First-principles data

compound  space group  case  method  remark  result
water-solvated [NbOBr(OH)2(H2O)2] complex  -  distorted octahedral structure, 2S + 1 = 1  ωB97M-V/SMD//B3LYP-D4 with no outer waters  -  Wiberg bond order from Nb to Br 0.57; Wiberg bond order from Nb to oxo 1.89; lowest Wiberg bond order from Nb to hydroxide 0.84; highest Wiberg bond order from Nb to hydroxide 0.92; lowest Wiberg bond order from Nb to water 0.18; highest Wiberg bond order from Nb to water 0.28
reaction Ru(Me-amd)2(CO)2* → Ru(CH3NC(CH3)NCH2)(Me-amd)(CO)2* + H* on Ru(10-15) precovered with 5.9 CO per nm²  -  1.69 nm² cell, Me-amd: N,N'-dimethylacetamidinate  RPBE//rev-vdW-DF2  the reactant is unbound in this method, so this means little  activation barrier from the adsorbed reactant 0.77 eV
pristine molybdenum (110) substrate  -  C atom (bonded to O and 3 C; C-O 1.44 Å, C-C 1.53 Å; one of 3 alike) of intact adsorbed Hf(OtBu)4, surface coverage 0.65 nm⁻²  r2SCAN on r2SCAN+rVV10 geometries  -  Bader charge of C (ground state) 0.56 e; Bader charge of C (with the core hole, counting its charge) -0.52 e; adsorbate's gain of Bader electrons with the core hole (which overstates the charge transfer) 0.57; range of the initial-state C 1s shifts over the like atoms (highest less lowest) 0.16 eV
amorphous multicomponent oxide with In, Ga and Zn cations in a mole ratio of 5:1:6  -  O atom (bonded to 1 In and 3 Zn at 1.94 to 2.13 Å), quenched structure 7, no defects  r2SCAN with semicore states  such values missed their lab check; a learned potential made the glass  quadrupole coupling C_Q of ¹⁷O -1.22 MHz
adsorbed Al(CH3CH(CH2)CH3)2 on the aluminum-terminated (100) surface of NiAl  -  -  rev-vdW-DF2  some starts fell apart, so it may be short-lived  net Bader charge on the adsorbate -0.57 e; work function change on adsorption (one adsorbate per 1.0 nm²) -0.27 eV; highest harmonic wavenumber of the adsorbate 3003 cm-1
amorphous In-Ga oxide (In:Ga = 1:2)  -  Ga atom (bonded to 4 O at 1.82 to 1.98 Å), defect-free, quenched sample 7  LAK on r2SCAN geometries  such values missed their lab check; a learned potential made the glass  quadrupole coupling C_Q of ⁷¹Ga -14.8 MHz
Bi interstitial in hydrogenated amorphous silicon nitride (a-SiN:H, 20 at.% H)  -  charge state -1, EF at midgap, averaged over the lowest-energy site of each cell  HSE06 on r2SCAN geometries  not checked against measurements; the glass is a bond-switching model; the guest binds to a flaw of the glass in some cells  solution energy (against a free Bi atom) 0.14 eV
a single Pb adatom on Ag(111)  -  -  r2SCAN+rVV10  -  distance to the nearest Ag atom (at the easiest hop's saddle) 2.77 Å; height above the clean surface's outermost atom (at the easiest hop's saddle) 2.23 Å; Bader charge (at the easiest hop's saddle) 0.35 e; magnitude of its Hirshfeld spin moment (at the easiest hop's saddle) 0.00 μB
bare, distorted (100) surface of cubic TaN  -  surface Ta atom (bonded to 5 N, and to Cl of the adsorbate; 0.6 Å below the adsorbate-free surface's top heavy atom; one of 5 alike) beside intact adsorbed Si2Cl6, surface coverage 0.65 nm⁻²  r2SCAN+rVV10  the thin slab distorts; the surface is metastable, as it has a lower form; partly dissociated, with a bond stretched by over 18%  shortest bond length Ta-N 2.19 Å; longest bond length Ta-N 2.30 Å; bond length Ta-Cl (to the adsorbate) 2.59 Å
zinc blende GaP  -  P_Ga, charge +1, spin 1/2, about C3v symmetry, nucleus: P with 4 P at 2.25 to 2.57 Å, part of the defect, 2.57 Å from the atom with the most spin  r2SCAN on HSE06 geometries  -  net spin on the atom (in its Voronoi cell) 0.176 electrons
α-cristobalite SiO2(101) surface with 4.9 single silanol groups/nm²  -  reaction O-Ga(NMe2)2* + H2O → O-Ga(NMe2)(OH)* + HNMe2 (co-reactant's ligand exchange; following O-H* + Ga(NMe2)3 → O-Ga(NMe2)2* + HNMe2; the grafted Ga is bonded to one O and one OH of the surface), calculated in a cell of 1.63 square nanometers  r2SCAN+rVV10  -  highest occupied level of the slab (after the step, with any gaseous product gone, relative to vacuum) -6.26 eV; lowest unoccupied level of the slab (after the step, with any gaseous product gone, relative to vacuum) -1.41 eV; change in the cell's outward dipole (after the step, with any gaseous product gone, from the surface before the step) -0.06 e Å
wurtzite GaN  P63mc  interstitial Mg, charge +2  HSE06 (partly with r2SCAN force constants) + T-matrix  not checked against measurements; the defect's scattering is probably a little low; a charged defect's resonance can depend on the cell's size  lowest resonant phonon-scattering frequency (sharp or broad, from the scattering phase shifts) 4.0 THz
5-atom Mg cluster on clean Si(100), p(2×2) asymmetric-dimer reconstruction  -  energetically preferred 3D or upright adsorption geometry  r2SCAN+rVV10  an atom lies within the surface  shortest Mg-Mg distance within the cluster 2.89 Å; shortest distance to a surface Si atom 2.57 Å; net Hirshfeld spin moment on the cluster 0.5 μB; adhesion energy against the free cluster frozen in this shape (positive if bound) 7.94 eV
substrate-free HfO2 film with a thickness of 2 cation layers, cut parallel to the (010) plane of the polar Pca21 crystal  -  polar axis along c, 2 H2O adsorbed on each surface per 26 Å² cell  HSE06 on r2SCAN+rVV10 geometries  not checked against measurements  energy relative to the bulk monoclinic (P21/c) phase and free H2O at 0 K 23.3 meV per cation
aq. reaction producing SiH2(OH)(CH3) + H2 from SiH3(CH3) + H2O  -  in pure water, 1 M undissociated molecules, continuum solvation only  LC-ωPBE-D3(BJ)/SMD//B3LYP-D4  checked against only a few measurements  Gibbs energy of reaction at 25 °C -61.5 kJ/mol
gas-phase reaction MoH2Cp2 + Si(OCH3)(OSiH3)3 → MoH(CH3O)Cp2 + SiH(OSiH3)3  -  second reactant: a molecular model of a methoxy group; surface modeled: silica  ωB97X-D3(BJ)  -  Mo-O distance (new bond in the first product) 2.03 Å; Mo-O Mayer bond order (new bond in the first product) 0.76; Hirshfeld charge on the Mo in the first product 0.49 e; Si-H distance (new bond in the second product) 1.47 Å; Si-H Mayer bond order (new bond in the second product) 0.97; Hirshfeld charge on the Si at the reaction site in the second product 0.56 e